We ran PBEsol ΔSCF on r2SCAN+rVV10 geometries on a surface N atom (bonded to H and Si, and to Ti of the adsorbate; donating an H bond to N; 0.1 Å above the adsorbate-free surface's top heavy atom) beside the adsorbed product of the step N-H* + Ti(NMe2)4 → N-Ti(NMe2)3* + HNMe2 on Si$_3$N$_4$(0001) (β phase, NH$_2$: 6.0 nm⁻², NH: 6.0 nm⁻²) (at a coverage of 0.67/nm²) (remark: its lab check passed, but had no case like this; the product may have lower forms) and found that its E$_B$(N 1s) (adsorbate-free surface E$_{vac}$ = 0, calibrated to one experimental line) is 400.64 eV and its N 1s CLS relative to the substrate component is 0.09 eV.